Al2In4NP5 [Pm], Cd substituting for Al (site 2 of 2), site fraction 1/4 by PET-OMat-S (machine-learned potential) -> substitution energy 1.7 eV
ilmenite CdO3Sn by DD-RSH-CAM -> theoretical widest gap near the Fermi level 4.024 eV, theoretical gap between filled and empty levels 4.024 eV; vs observed: band gap = 3.07 eV (ilmenite)
O8P2SnSr [C2/m], Ti substituting for P, site fraction 1/6 by r2SCAN -> net spin moment of the cell 1 μB, largest spin moment on one atom 0.771 μB
Pt-Zn-Ga compound Pt2ZnGa2 [P4/mbm], (100)-oriented surface, d_slab = 3.5 Å by r2SCAN+SOC -> density of states within about 0.2 eV of the Fermi level 0.588 states/eV per atom